Relaxed structures from a DFT study of Li on Ga's site in GaAl3P4 (P-43m)

They can include metastable forms and reference structures, such as a clean host or a free molecule. Learned potentials proposed many of the starting structures, and made any amorphous part.

A periodic cell (Al18Ga5LiP24, charge -1, net moment 1 μB), relaxed in DD-RSH-CAM with forces of up to 0.22 eV/Å left:
48
Lattice="-5.4726 -5.4726 5.4726 -5.4726 5.4726 5.4726 -5.4726 0 -10.9453" pbc="T T T"
P -6.854 1.339 -6.864
Al -8.187 -2.723 -5.544
Ga -5.451 0.001 -5.503
Al -8.213 2.73 -5.516
P -6.834 -1.376 -4.124
P -9.571 1.377 -4.115
P -12.293 4.105 -4.089
P -9.455 -4.023 -4.024
Al -11.003 -2.738 -2.755
Al -8.211 0 -2.766
Al -10.98 2.738 -2.765
Al -2.699 0.045 -2.714
P -6.839 -4.099 -1.377
P -15 -1.359 -1.36
P -9.578 -1.381 -1.4
P -4.075 -1.375 -1.382
P -12.301 1.343 -1.389
P -6.84 1.367 -1.393
P -9.566 4.068 -1.38
Al -8.21 -2.731 -0.012
Ga -10.947 -0.009 -0.001
Ga -5.449 0.008 -0.019
Li -0.062 -0.006 -0.041
Al -8.189 2.731 0.003
P -6.841 -1.351 1.338
P -9.567 -4.11 1.352
P -12.306 -1.403 1.357
P -9.566 1.364 1.366
P -4.09 1.379 1.358
P -6.841 4.099 1.383
Al -10.927 -2.742 2.725
Al -5.521 -2.748 2.731
Al -13.65 -0.051 2.747
Al -8.192 0.005 2.738
Al -2.73 -0.05 2.694
Al -10.93 2.743 2.732
Al -5.429 2.766 2.762
P -6.831 -4.078 4.095
P -9.584 -1.355 4.093
P -4.123 -1.37 4.078
P -6.838 1.392 4.099
Al -8.199 -2.752 5.412
Ga -10.94 -0.001 5.487
Ga -5.47 -0.001 5.459
Al -8.176 2.76 5.519
P -6.856 -1.368 6.807
P -9.581 1.373 6.845
Al -8.22 -0.029 8.203

A periodic cell (Al18Ga5LiP24, charge -2), relaxed in DD-RSH-CAM:
48
Lattice="-5.4726 -5.4726 5.4726 -5.4726 5.4726 5.4726 -5.4726 0 -10.9453" pbc="T T T"
P -6.84 1.36 -6.871
Ga -5.463 0.007 -5.511
Al -8.225 2.743 -5.532
Al -8.23 -2.75 -5.437
P -9.566 -4.082 -4.093
P -6.825 -1.353 -4.115
P -9.573 1.385 -4.105
P -12.317 4.083 -4.099
Al -10.91 -2.748 -2.761
Al -8.216 0.004 -2.752
Al -11 2.738 -2.752
Al -5.475 -2.722 -2.728
Al -13.698 -0.053 -2.712
Al -2.707 0.053 -2.721
P -6.838 -4.101 -1.357
P -4.07 -1.379 -1.386
P -9.584 -1.348 -1.359
P -12.328 1.359 -1.354
P -6.843 1.38 -1.389
P -9.565 4.087 -1.396
Al -8.207 -2.718 -0.003
Ga -10.966 0.003 0.02
Ga -5.448 0.002 -0.028
Al -8.208 2.746 -0.003
P -4.088 1.359 1.348
P -9.577 -4.1 1.351
P -12.344 -1.379 1.379
P -6.831 -1.347 1.352
P -9.571 1.38 1.382
P -6.85 4.087 1.389
Al -10.941 -2.722 2.721
Al -2.718 -0.052 2.705
Al -8.199 0.004 2.745
Al -13.707 0.053 2.714
Al -5.415 2.74 2.746
Al -5.505 -2.747 2.753
P -6.847 -4.082 4.086
P -9.589 -1.354 4.109
P -4.102 -1.373 4.103
P -6.842 1.386 4.098
P -4.1 4.085 4.095
Al -8.183 -2.751 5.43
Li -5.472 -5.466 5.473
Ga -10.952 0.006 5.503
Ga -5.471 -0.007 5.469
Al -8.191 2.742 5.526
P -6.839 -1.373 6.836
P -9.576 1.36 6.865

A periodic cell (Al18Ga5LiP24, charge -1, net moment 1 μB), relaxed in DD-RSH-CAM with forces of up to 0.11 eV/Å left:
48
Lattice="-5.4726 -5.4726 5.4726 -5.4726 5.4726 5.4726 -5.4726 0 -10.9453" pbc="T T T"
P -6.846 1.376 -6.875
Ga -5.478 0.016 -5.485
Al -8.224 -2.732 -5.441
Al -8.18 2.705 -5.429
P -9.533 -4.105 -4.108
P -6.837 -1.352 -4.101
P -9.594 1.378 -4.081
Al -10.901 -2.761 -2.775
Al -5.471 -2.714 -2.726
Al -8.213 0.008 -2.737
Al -2.743 0.05 -2.723
Al -10.993 2.76 -2.737
P -6.833 -4.09 -1.356
P -9.577 -1.366 -1.374
P -4.094 -1.36 -1.36
P -6.853 1.387 -1.371
P -9.58 4.114 -1.382
P -12.312 1.378 -1.342
Al -8.205 -2.719 0.001
Ga -10.945 -0.002 0.004
Ga -5.469 0.021 -0.003
Li -0.04 0.025 0.023
Al -8.228 2.751 -0.004
P -9.585 -4.085 1.354
P -12.316 -1.358 1.391
P -6.84 -1.347 1.362
P -9.58 1.38 1.379
P -4.076 1.38 1.375
P -6.876 4.117 1.371
Al -10.945 -2.73 2.737
Al -2.719 -0.054 2.716
Al -13.691 0.046 2.737
Al -8.209 0.008 2.738
Al -5.527 2.711 2.707
Al -5.511 -2.733 2.756
P -6.846 -4.1 4.066
P -9.576 -1.365 4.1
P -4.11 -1.368 4.108
P -6.865 1.376 4.121
Al -8.18 -2.757 5.426
Ga -10.948 -0.004 5.479
Ga -5.472 -0.004 5.471
Al -8.208 2.758 5.523
P -6.844 -1.383 6.841
P -9.607 1.378 6.844
P -6.845 4.08 6.845
Al -8.176 0.055 8.177
P -9.429 -1.506 9.43
